DFT results

We ran DFT-LDA on rhombohedral CaMgSe2 (space group R-3m, rhombohedral) and found that its orientationally averaged effective hole mass (harmonic average) is 0.372 m0, its GH is 38.56 GPa, its modulus of elasticity (Hill average) is 96.11 GPa, its elastic stiffness c11 is 111.8 GPa and its elastic stiffness c12 is 37.03 GPa.
We ran r2SCAN+D4 on monoclinic KMgRbSe4Zn2 (space group Cm, monoclinic) and found that its orientationally averaged effective hole mass (harmonic average) is 1.125 m0.
When trigonal Ba2H2S (space group P-3m1, trigonal) is calculated with DFT (PBEsol), the orientationally averaged effective hole mass (harmonic average) is 0.602 m0, the GH is 20.18 GPa, the modulus of elasticity (Hill average) is 51.22 GPa, the elastic stiffness c11 is 62.57 GPa and the elastic stiffness c12 is 21.71 GPa.
When Cu2CdI4 (space group I-42m) is calculated with MS2, the orientationally averaged effective hole mass (harmonic average) is 0.736 m0.
When monoclinic AuPS2 (space group Cm, monoclinic) is calculated with MGGAC, the orientationally averaged effective hole mass (harmonic average) is 0.885 m0.
We ran r2SCAN+D3(BJ)-ATM on tetragonal BrLu3O4 (space group P4/mmm, tetragonal) and found that its orientationally averaged effective hole mass (harmonic average) is 1.179 m0.
When rhombohedral Ga3N7Sc4 (space group R3m, rhombohedral) is calculated with r2SCAN meta-GGA, the orientationally averaged effective hole mass (harmonic average) is 0.687 m0.
When CsBaCO3F (space group P-6m2) is calculated with DFT (PBEsol) (remark: doubtful: two programs disagree under PBEsol), the orientationally averaged effective hole mass (harmonic average) is 4.617 m0.
When Sc2Te2Se (space group Cc) is calculated with DFT (PBEsol), the orientationally averaged effective hole mass (harmonic average) is 0.172 m0, the GH is 25.17 GPa, the modulus of elasticity (Hill average) is 65.84 GPa, the highest zone-center phonon frequency of the computed cell is 277.0 1/cm, the enthalpy of mixing ΔH_mix from the R-3c end members Sc2Se3 and Sc2Te3 is 23.69 meV/atom and the Poisson's ratio (Voigt–Reuss–Hill average) is 0.308.
When monoclinic BiF2O6S2Sb (space group Pm, monoclinic) is calculated with HSE06 hybrid DFT, the orientationally averaged effective hole mass (harmonic average) is 1.950 m0 and the highest zone-center phonon frequency of the computed cell is 1048 1/cm.
When rhombohedral CoH6Sc (space group R-3m, rhombohedral) is calculated with WC, the orientationally averaged effective hole mass (harmonic average) is 0.183 m0.
When KBrCl2 (space group R-3m) is calculated with vdW-DF2, the orientationally averaged effective hole mass (harmonic average) is 1.896 m0, the GH is 3.32 GPa, the modulus of elasticity (Hill average) is 9.32 GPa, the elastic stiffness c11 is 19.51 GPa and the elastic stiffness c12 is 16.69 GPa.
When orthorhombic AgCl3Zn (space group Cmc2_1, orthorhombic) is calculated with DFT-LDA (remark: doubtful), the orientationally averaged effective hole mass (harmonic average) is 2.085 m0.
We ran DFT (PBEsol) on monoclinic Cs5F4FrH2 (space group C2/m, monoclinic) and found that its orientationally averaged effective hole mass (harmonic average) is 7.883 m0, its GH is 9.40 GPa, its modulus of elasticity (Hill average) is 24.15 GPa, its highest zone-center phonon frequency of the computed cell is 673.9 1/cm, its enthalpy of mixing ΔH_mix from the P-3m1 end members Fr3HF2 and Cs3HF2 is 1.848 meV/atom and its Poisson's ratio (Voigt–Reuss–Hill average) is 0.284.
We ran PBEsol+D3(BJ) on orthorhombic InPO4 (indium phosphate) (space group Cmmm, orthorhombic) and found that its orientationally averaged effective hole mass (harmonic average) is 1.461 m0.
We ran r2SCAN meta-GGA on tetragonal ordered Ga0.2Al0.8N (space group I4/m, tetragonal) and found that its orientationally averaged effective hole mass (harmonic average) is 0.587 m0.